{"formula": "LaTaO4", "sg": "Cmc21", "case": "Hf substituting for La, 1 in 4", "xc": "HLE17", "calculated widest band gap in the vicinity of the Fermi level [eV]": 3.273, "calculated HOMO-LUMO energy gap ΔE_HL [eV]": 0.000}